Simulation summary

LAK on r²SCAN geometries run on non-crystalline InGaZnO4, In atom (neighbours O at 2.02, 2.10, 2.16, 2.17 and 2.22 Å; nearest metal Ga at 2.92 Å; 2.42 Å from the defect) at an O vacancy (charge +2; the missing O was bonded to 3 In and 1 Ga; nearest metals Ga at 2.1 Å, In at 2.3 Å, In at 2.4 Å, In at 2.5 Å and Zn at 3.1 Å) (remark: such values missed their lab check, which had only other elements; a learned potential made the glass; includes a lasting rearrangement of the glass; the sign means little, as η is near 1) finished: ¹¹⁵In quadrupolar coupling constant C_Q = -178 MHz, EFG asymmetry parameter η = 0.96